{"formula": "NiCa₂Te₄O₁₀Cl₂", "sg": "P-1", "xc": "r2SCAN+U", "rms vibrational amplitude of calcium along a single axis at T = 298 K [angstrom]": 0.101, "rms vibrational amplitude of nickel along a single axis at T = 298 K [angstrom]": 0.097, "rms vibrational amplitude of tellurium along a single axis at T = 298 K [angstrom]": 0.092, "rms vibrational amplitude of chlorine along a single axis at T = 298 K [angstrom]": 0.153, "rms vibrational amplitude of oxygen along a single axis at T = 298 K [angstrom]": 0.111}